In2IrLi (Fm-3m) by isotropic Eliashberg theory in PBEsol → superconducting Tc within the isotropic approximation to Eliashberg theory 0.1 K
Ra2AuTl (Amm2) by isotropic Eliashberg theory in PBEsol → superconducting Tc within the isotropic approximation to Eliashberg theory 0.2 K
TiSiPo (P4/nmm) by isotropic Eliashberg theory in PBEsol → superconducting Tc within the isotropic approximation to Eliashberg theory 0.0 K
IrTi2 (I4/mmm) by isotropic Eliashberg theory in PBEsol → superconducting Tc within the isotropic approximation to Eliashberg theory 0.0 K
Ru2MgSc (Fm-3m) by isotropic Eliashberg theory in PBEsol → superconducting Tc within the isotropic approximation to Eliashberg theory 1.7 K
MoTaHf (Imma) by isotropic Eliashberg theory in PBEsol → superconducting Tc within the isotropic approximation to Eliashberg theory 0.4 K
CdPdMoTi2 (I4mm) by isotropic Eliashberg theory in PBEsol → superconducting Tc within the isotropic approximation to Eliashberg theory 0.0 K
NaCl-type LaTe by isotropic Eliashberg theory in PBEsol → superconducting Tc within the isotropic approximation to Eliashberg theory 0.2 K [measured: superconducting temperature 1.48 K (NaCl type)]
ScTiMo2C4 (P-3m1) by isotropic Eliashberg theory in PBEsol → superconducting Tc within the isotropic approximation to Eliashberg theory 21.2 K
Sn4YAs5 (I4/m) by isotropic Eliashberg theory in r2SCAN → superconducting Tc within the isotropic approximation to Eliashberg theory 2.0 K
Lu2Au3Hg (P4mm) by isotropic Eliashberg theory in PBEsol → superconducting Tc within the isotropic approximation to Eliashberg theory 0.0 K
PbAgNa2 (F-43m) by isotropic Eliashberg theory in PBEsol → superconducting Tc within the isotropic approximation to Eliashberg theory 0.1 K